Formula, System, Method, Remark, Result
monoclinic ZrO2, "vacancy–tantalum defect pair (V(O)–Ta(Zr)), O site (3 × Zr, 2.05–2.16 Å), q = -3", DFT (r2SCAN), -, net Bader charge of one oxygen atom located 3.2 Å from the centre of the defect -1.38 e; net Bader charge of one zirconium atom located 3.3 Å from the centre of the defect 2.51 e; mean QTAIM charge q(O) of 2 atoms 3.4 Å from the centre of the defect -1.32 e; average Bader charge of 3 O atoms 3.6 Å from the defect center (lower-valued of 2 types at that distance) -1.38 e; mean net Bader charge of 2 oxygen atoms located 3.6 Å from the center of the defect (algebraically higher of 2 site types there) -1.32 e; net Bader charge of one zirconium atom located 3.9 Å from the centre of the defect 2.64 e
F/a-HfO2 at 6.7 F atoms nm⁻², "surface O atom (bonded to 3 Hf, and to B of the adsorbate; 3.0 Å below the adsorbate-free surface's top heavy atom) beside intact adsorbed BCl3, coverage = 0.84/nm2", r2SCAN on r2SCAN+rVV10 geometries, "one small patch, and a learned potential made the glass; the surface is metastable, as it has a lower form", "initial-state Bader charge of O (no core hole) -1.51 e; O Bader charge (core-hole state, incl. hole charge) -0.91 e"